An O atom (bonded to 2 In and 1 Ga; 3.23 Å from the defect) at interstitial H (charge +1; as a hydroxyl; nearest metals Ga at 2.5 Å, Zn at 2.5 Å, In at 3.0 Å, Ga at 3.4 Å and In at 3.4 Å) in a-InGaZnO (In:Ga:Zn = 1:4:1) was studied in LAK on r²SCAN geometries (remark: such values missed their lab check; a learned potential made the glass), where its nuclear quadrupole coupling constant C_Q of ¹⁷O equals 5.98 MHz.

Within a mean-field microkinetic model on RPBE//rev-vdW-DF2 (worse than guessing on published processes), thermal atomic layer deposition of WSi2 from WCl5 followed by Si2H6 on the Si-terminated (112) surface of tetragonal WSi2 (doses: 10 Pa for 2 s then 100 Pa for 10 s, with 5 s purges) (remark: this model missed its lab check; some by-products' volatility is assumed; saturation is unsure, as dense layers rebuild the surface; no growth of WSi2; that may be false, as this functional puts deposition too far uphill) is found to have a net Si atom uptake per ALD cycle at 300 °C of -0.10 atoms/nm², a net W atom uptake per ALD cycle at 300 °C of -0.052 atoms/nm², a net Si atom uptake per ALD cycle at 400 °C of -0.25 atoms/nm² and a net W atom uptake per ALD cycle at 400 °C of -0.12 atoms/nm².

Within r²SCAN-D4//ωB97X-D3(BJ), gaseous WOF4(NHMe2) (name: (dimethylamine)tetrafluorooxotungsten) (remark: not checked against measurements) is found to have an IP_vert of 10.52 eV, an adiabatic ionization energy (cation is a weakly bound complex of fragments) of 8.81 eV, a vertical EA of 0.92 eV, an adiabatic EA of 1.44 eV and a first VDE of the corresponding monoanion of 2.04 eV.

Within r²SCAN with HSE06 band edges, Sn_C in zinc-blende SiC (chemical potentials referenced to the elemental phases) (remark: not converged with the cell's size; not checked against measurements) is found to have a formation energy ΔEf with the Fermi level at the center of the bandgap of 8.43 eV and a favoured charge state with the Fermi energy at the middle of the band gap of 1 e.

An O atom (bonded to 4 Zn; 3.11 Å from the defect) at an O vacancy (charge 0; the missing O was bonded to 1 In and 3 Zn; nearest metals Zn at 1.7 Å, Zn at 1.8 Å, Zn at 2.1 Å, In at 2.2 Å and Zn at 2.9 Å) in amorphous indium zinc oxide with an atomic In:Zn ratio of 1:5 was studied in LAK on r²SCAN geometries (remark: such values missed their lab check; a learned potential made the glass; it may ionize in a larger cell), where its nuclear quadrupole coupling constant C_Q of ¹⁷O equals 2.34 MHz.

chromium-doped ZrO2 in the polar Pca2_1 phase, Cr on 6.25% of cation sites with compensating V_O on 1.56% of O sites (cell and ions relaxed to zero stress, single Zr30Cr2O63 SQS cell) was studied in r²SCAN+rVV10, where its crystal volume per cation-sublattice site equals 33.66 Å³, its average polar anion displacement relative to the fluorite structure equals 0.262 Å and its net spin magnetic moment of the simulation cell, parallel initial spins equals 6 Bohr magnetons.

The Al_Si–V_O complex in alpha-quartz SiO2 (charge +1, atom: Al with 3 O at 1.65 to 1.68 Å, part of the defect) was studied in r²SCAN ΔSCF (remark: such values missed their lab check, which had only other elements), where its final-state component of the Al 2p CLS (vs. Al_Si with q = -1) equals 0.15 eV.

An O atom (bonded to 2 Ga and 1 Zn at 1.81 to 2.05 Å) in amorphous gallium zinc oxide with an atomic Ga:Zn ratio of 1:2 (defect-free, melt-quenched sample 1) was studied in DFT (r2SCAN) (remark: such values missed their lab check; a learned potential made the glass), where its nuclear quadrupole coupling constant C_Q of ¹⁷O equals 3.71 MHz and its electric field gradient asymmetry parameter equals 0.53.

the decomposition of chemisorbed or physisorbed HCN to surface-bound CN and H on N/Ti-terminated TiN(100) was studied in RPBE//rev-vdW-DF2, where its ETS − EIS, with the adsorbed reactant as initial state equals 0.69 eV and its TS energy vs. gas-phase reactant equals 0.62 eV.

The reaction RuO4 → RuO3* + O* on clean ruthenium (0001) surface (1.01 nm² supercell, gas pressure 10 Pa) was studied in transition-state theory on rev-vdW-DF2//r²SCAN+rVV10 (remark: this method missed its lab check on sticking probabilities; a higher saddle may lie on the way; a lower, reacted state exists; its electronic state is in doubt; other bonds change too; the path was followed in a higher electronic state), where its log10(k_−1/s⁻¹) for the reverse step at 250 °C equals 9.7.

Within binary-encounter-Bethe (BEB) theory on Hartree-Fock orbitals with an ωB97M-V threshold, gaseous SiEtCl2 (name: dichloro(ethyl)silicon) (remark: not checked against measurements) is found to have a total cross section for ionization by electron impact at 10 eV of 0.251 Å², a total cross section for ionization by electron impact at 12 eV of 0.510 Å², a total cross section for ionization by electron impact at 15 eV of 1.78 Å², a total cross section for ionization by electron impact at 20 eV of 5.20 Å², a total cross section for ionization by electron impact at 30 eV of 9.97 Å² and a total cross section for ionization by electron impact at 50 eV of 13.8 Å².

a free pair of neutral carbon and neon atoms (spin-polarized (unrestricted), lowest state found) was studied in scalar-relativistic r²SCAN (remark: spin-contaminated, so the true ground state's may differ), where its net number of unpaired electrons at 0.25 Å equals 2.

The reaction O-[C3H9Si]* + GaCl3 → O-GaCl2* + [C3H9Si]Cl at a full inhibitor layer of (dimethylamino)trimethylsilane (bound by SiMe3(NMe2) + H* → SiC3H9* + C2H7N; 2.7 per nm²) on OH-terminated amorphous Al2O3 (7.2 OH nm⁻²) (lateral cell area: 1.11 nm²) was studied in r²SCAN+rVV10 (remark: one patch of a glass that a learned potential made; the slab has a lower form), where its reacting Si-Cl distance at the transition state equals 2.33 Å, its reacting Ga-O distance at the transition state equals 1.80 Å, its reacting Si-O distance at the transition state equals 2.31 Å and its reacting Ga-Cl distance at the transition state equals 2.29 Å.

gaseous RhCl(CO)3 (name: tricarbonylchlororhodium) was studied in ωB97X-D3(BJ), where its Rh–Cl distance equals 2.313 Å, its shortest distance from the central rhodium atom to a ligand carbon atom equals 1.866 Å, its max. central atom-ligand distance d(Rh-C) equals 1.950 Å, its θ_min(C–Rh–C) equals 93 deg, its largest C–Rh–C bond angle equals 173 deg and its smallest C–Rh–Cl valence angle equals 87 deg.

Within r²SCAN ΔSCF on r²SCAN+rVV10 geometries, a C atom (bonded to 3 H and Si; one of 3 alike) of intact adsorbed SiHMe3 on Mo(110)-(2×1) with 0.5 ML of O in threefold hollow sites (adsorption density 0.89 nm⁻²) (remark: not checked against measurements; at best metastable, as a reacted form is lower; the hole is probably overscreened in this small cell) is found to have a core-level C 1s binding-energy shift (relative to C bonded to 3 H and Si in gaseous SiHMe3, after adding the adsorbate-free surface's work function) of -0.60 eV and a final-state (screening) part of the C 1s shift (relative to C bonded to 3 H and Si in gaseous SiHMe3, after adding the adsorbate-free surface's work function) of -1.64 eV.

Within DFT (LDA), barium-doped HfO2 in the polar Pca2_1 phase, Ba on 3.12% of cation sites with compensating V_O on 1.56% of O sites (uniform switching with polar-spacer interchange, (001) film, ε_biax = +2%, one quasirandom Hf31BaO63 cell) (remark: not checked against measurements) is found to have a ferroelectric switching barrier of 30.4 meV per formula unit, an energy of the switched state relative to the initial state, with the dopant sites unchanged of 21.4 meV per formula unit and a half the switched polarization along c of 46.0 μC/cm².

Within a collision-limit estimate on ωB97M(2)//PBE0-D3(BJ), the gas-phase reaction SnMe3(CH2Ph) → SnMe3 + CH2Ph (remark: not checked against measurements) is found to have an upper limit of log10 k∞ (k∞ in s⁻¹) at 200 °C of -8.7, an upper limit of log10 k∞ (k∞ in s⁻¹) at 300 °C of -3.8 and an upper limit of log10 k∞ (k∞ in s⁻¹) at 400 °C of -0.3.

Within DFT-PBEsol, a rock-salt MgO supercell with 3 of its 16 Mg atoms replaced by Be (lowest-energy configuration found, zero stress, space group Cm, pseudocubic axes with a ≤ b ≤ c) (remark: the same calculation in r2SCAN+rVV10 missed its lab check) is found to have a polar soft-mode frequency ωSM along a of 368 cm-1, a soft-mode frequency along the b axis of 402 cm-1, a soft phonon frequency for polarization along c of 402 cm-1, a ratio of the soft-mode dielectric strength to the ionic permittivity along a of 0.16, a relative weight of the soft mode in the phonon part of the permittivity (E ∥ b) of 0.12 and a soft-mode fraction of the ionic dielectric constant along c of 0.12.

Ge–Si bond cleavage in Ge(SiH3)(OH)2-SiH3 (a cluster model of SiGe) by OH⁻ in aqueous solution (3 extra explicit H2O, [etchant] = 1 M, associative pathway) was studied in DLPNO-CCSD(T)/CBS//B3LYP-D4 plus ωB97M-V/SMD solvation (remark: this method missed its lab check; the change with temperature is unreliable; ωB97M-V's barriers for Ge and SiGe are far above those from measured etch rates), where its decadic logarithm of the Eyring–Polanyi rate per bond in s⁻¹ at 80 °C with etchant at 1 mol dm⁻³ equals -0.8.

Within PBEsol ΔSCF on HSE06 geometries, an Al atom (bonded to 4 O at 1.77 to 1.89 Å; 1.3 Å from the defect's centre; 2.1 Å into the amorphous Al2O3 from the interface) at an O vacancy with added 2 H (charge +2; 1.4 Å into the amorphous Al2O3 from the interface) in a stack of amorphous InGaZn4O7 capped with amorphous Al2O3 (remark: atoms' shifts narrowly missed their lab check; one small model of the interface; includes a wider rearrangement of the stack; the frozen core made Al's shifts 12% off in test molecules) is found to have a ΔBE(Al 2p) vs. the interior mean of defect-free amorphous Al2O3 of 1.00 eV, an initial-state (IS) core-level shift ΔEIS of Al 2p, with the mean binding energy inside the defect-free amorphous Al2O3 taken as zero of 1.11 eV and an Al 2p CLS, screening part (ref. mean line inside defect-free a-Al2O3) of -0.11 eV.

Within LAK on r²SCAN geometries, an O atom (bonded to 2 In and 1 Zn at 2.00 to 2.10 Å) in a-InGaZnO (In:Ga:Zn = 2:1:2) (defect-free, melt-quenched sample 1) (remark: such values missed their lab check; a learned potential made the glass) is found to have a nuclear quadrupole coupling constant C_Q of ¹⁷O of -2.90 MHz.

one Fe atom on free-standing monolayer 1H-MoS2 with Re in place of one Mo was studied in r²SCAN+rVV10 (remark: not checked against measurements), where its through-plane migration barrier across the sheet from the landing site equals 1.90 eV.

Within PBEsol on HSE06 geometries, F on O's site in HfSiO4 (I41/amd) (charge 0, spin 1/2, about Cs symmetry, nucleus: O with 1 Si at 1.65 Å and 2 Hf at 2.15 to 2.18 Å, 2.65 Å from the atom with the most spin) (remark: this charge is never the stable one; the sign means little, as η is near 1) is found to have an e²qQ/h for ¹⁷O of -2.45 MHz.

Within HSE06 on r²SCAN geometries, an O atom (bonded to 2 In and 1 Ga; to 2 In, 1 Ga and 1 Zn without the defect; 2.55 Å from the defect) at an O vacancy holding two H (charge 0; as two H on metals; the missing O was bonded to 2 In, 1 Ga and 1 Zn; nearest metals In at 2.1 Å, In at 2.1 Å, Ga at 2.3 Å, Zn at 2.8 Å and Ga at 3.3 Å) in a-InGaZnO (In:Ga:Zn = 3:1:2) (remark: such values missed their lab check; a learned potential made the glass; includes a lasting rearrangement of the glass) is found to have a nuclear quadrupole coupling constant C_Q of ¹⁷O of -2.78 MHz.